Simulation summary

Rh_Zr in ordered Hf0.5Zr0.5O2 in Cmmm, #65 was studied in HSE, where its emission linewidth at 300 K for electron capture by the 0 charge state equals 0.65 eV.
Within HSE, interstitial Au in InAl3P4 in P-43m (an ordered alloy) (remark: a lower state may be missing; this method missed its lab check on levels) is found to have an emission FWHM at 300 K for hole capture in charge state 0 of 0.38 eV.
Within HSE, Ni on In's site in InAlP2 in P-4m2 (remark: this method missed its lab check on levels) is found to have an emission linewidth at 300 K for electron capture by the 0 charge state of 0.27 eV.
Within HSE, K_Al in monoclinic ordered Sc0.125Al0.875N in Cm, #8 (atomically ordered alloy, substitution at the 2a Wyckoff site, 4 neighbouring N atoms, average site–N distance 1.91 Å) (remark: a lower state may be missing) is found to have an emission linewidth at 300 K for electron capture by the -1 charge state of 0.61 eV.
Bi_Si in tetragonal hafnium(IV) silicate (HfSiO4) in I41/amd, #141 was studied in HSE (remark: this method missed its lab check on levels), where its emission linewidth at 300 K for electron capture by the 0 charge state equals 0.73 eV.
Pb on Be's site in wurtzite BeO in P63mc was studied in HSE, where its emission linewidth at 300 K for electron capture by the +1 charge state equals 0.83 eV.
Within DD-RSH-CAM, Sn_Se in tetragonal ordered Mg0.5Zn0.5Se in P-4m2, #115 (chemically ordered alloy) is found to have an emission linewidth at 300 K for electron capture by the +1 charge state of 0.45 eV.
Within DD-RSH-CAM, Ca_Y in orthorhombic yttrium(III) fluoride in Pnma, #62 (remark: a lower state may be missing; a charge may not be stable; this method missed its lab check on levels) is found to have an emission linewidth at 300 K for electron capture by the 0 charge state of 0.86 eV.
Within DD-RSH-CAM, Se_O in trigonal yttrium oxide fluoride (remark: a charge may not be stable; the carriers may be the host's own) is found to have an emission FWHM at 300 K for hole capture in charge state -1 of 0.71 eV.
Ag_Mo in 2H-molybdenum(IV) selenide in P63/mmc, #194 was studied in DD-RSH-CAM (remark: a charge may not be stable), where its emission FWHM at 300 K for hole capture in charge state -2 equals 0.17 eV.
Bi_Mg in cubic ordered Mg0.25Zn0.75Se in P-43m, #215 (chemically ordered alloy) was studied in DD-RSH-CAM (remark: a lower state may be missing), where its emission FWHM at 300 K for hole capture in charge state 0 equals 0.49 eV.
Within HSE, Ce_Al in rhombohedral lanthanum aluminium oxide in R-3c, #167 (remark: not checked against measurements) is found to have an emission FWHM at 300 K for hole capture in charge state 0 of 0.75 eV.
Within DD-RSH-CAM, Fe_i in orthorhombic hafnium(IV) oxide (HfO2) in Pca21, #29 (remark: a lower state may be missing; this method missed its lab check on levels) is found to have an emission linewidth at 300 K for electron capture by the +3 charge state of 0.74 eV.